PtPdGe2 (space group Pmn21) by DFT-HSE06 -> ΔE$_f$ -0.59 eV/atom
1T-PdTe$_2$, substitutional P impurity at the Te site, on 1 of 18 sublattice sites by DFT-PBEsol -> electronic density of states near the Fermi level (within about 0.4 eV) 0.421 states/eV per atom
Cd$_2$Hg$_2$S$_5$Zn (space group Cm) by DFT-HSE06 -> minimum atomic pair distance r$_{min}$ 2.355 Å
CuGaMn (space group P-62m), (10-10) face, slab thickness = 8.1 Å by DFT-r2SCAN -> surface formation energy 1.34 J/m²